Calculated properties

| compound | space group | system | theory | remark | result |
|---|---|---|---|---|---|
| ScHSe | #187 | - | HSE06 | - | calculated min. direct gap 1.48 eV |
| monoclinic LiVO3 | #15 | - | r2SCAN+U | - | net magnetic moment μ 0.00 μB/atom |
| LaCoSi | #129 | - | r2SCAN | - | compression modulus 48 GPa |
| Cu8(AsPO7)(P2O7)3 | P1 | - | r2SCAN | the magnetic order is undecided | net magnetic moment μ 0.00 μB/atom |
| ZrNiCu2Be2 | #65 | - | r2SCAN | - | crystallographic density Dx 6.82 g/cm3; cohesive energy 4.52 eV/atom; density of states at the Fermi energy 0.61 per eV per atom |
| ScInF6 | #148 | - | PBE | - | average volume per atom 17.2 Å³/atom |
| elpasolite Rb2NaYF6 | - | - | r2SCAN0 | - | calculated min. direct gap 10.19 eV; crystallographic density Dx 3.87 g/cm3; decomposition energy ΔEd (compound minus competing phases) 6 meV atom⁻¹ |
| CsKTa2Se6 | #8 | start: HSE06 | G0W0 from HSE06 | - | minimum direct energy gap Eg from HSE06-based G₀W₀ 0.80 eV; G0W0 offset of the lowest direct gap above the band gap (HSE06 starting point) 0.00 eV |
| Ba3FeRhO7 | #107 | - | r2SCAN | - | ΔHf -2.17 eV/atom |
| Ca4Mn3SnO12 | #14 | - | r2SCAN+U | - | average volume per atom 10.9 Å³/atom |
| Hg3Re2O8S2 | Cmce | - | HSE06 | - | average volume per atom 23.6 Å³/atom |
| LiBeB2C2 | #194 | - | r2SCAN | - | average volume per atom 7.0 Å³/atom |